AlSiSe3 in P-31m / MPB, on r²SCAN+rVV10 with the gap of HSE06 / shortest wavelength with anomalous dispersion in a waveguide 662 nm
Sr3Ga2O6 in I4/mmm / MPB, on r²SCAN with the gap of HSE06 / shortest wavelength with anomalous dispersion in a waveguide 732 nm
Ba2TiO4 in P21/c, gap: own / MPB, on r²SCAN / shortest wavelength with anomalous dispersion in a waveguide 679 nm
AgAlP₂S₆ in P3̄1c, trigonal, gap: HSE06 / MPB, on r²SCAN+rVV10 with the gap of HSE06 / shortest wavelength with anomalous dispersion in a waveguide 658 nm
ordered Sn₀.₃Ge₀.₅Si₀.₂O₂ in Cmm2, orthorhombic / MPB, on r²SCAN with the gap of HSE06 / shortest wavelength with anomalous dispersion in a waveguide 522 nm
Lu₄TiSn₃O₁₄ in R3̄m, rhombohedral / MPB, on r²SCAN with the gap of HSE06 / shortest wavelength with anomalous dispersion in a waveguide 588 nm
LiAlSi₂O₆ in C2/c, monoclinic / MPB, on r²SCAN with the gap of HSE06 / shortest wavelength with anomalous dispersion in a waveguide 558 nm
scheelite lutetium niobate in I4₁/a, tetragonal / MPB, on r²SCAN with the gap of HSE06 / shortest wavelength with anomalous dispersion in a waveguide 547 nm